{"formula": "Cl₂Cs₂F₄Rh", "sg": "I4/mmm", "case": "(100) surface plane, film 13.8 angstroms in thickness", "xc": "DFT-HSE06", "net magnetic moment μ [Bohr magnetons per atom]": 0.1}
{"formula": "Co₄NiPd", "sg": "Amm2", "case": "(110) surface plane, film 6.4 angstroms in thickness", "xc": "DFT-r2SCAN", "net magnetic moment μ [Bohr magnetons per atom]": 1.4}